{"formula": "adsorbed SiH3SiH2SiH2 on the silicon-terminated (111) surface of C54-phase TiSi2 already bearing 8.8 bromine adatoms per square nanometer", "case": "1.36 nm² cell", "xc": "rev-vdW-DF2", "remark": "the surface itself rearranges; the layer rearranges into a higher form than its reference, and a lower one may exist; the layer has a lower arrangement that the search missed; the search may have missed a lower arrangement of the layer; may include a further rebuilding of the surface; the layer is metastable", "shortest adsorbate-surface Si-Si bond length [Å]": 2.38, "maximum Si-H bond length within the adsorbate [Å]": 1.50, "max. Si-Si bond length (adsorbate) [Å]": 2.36}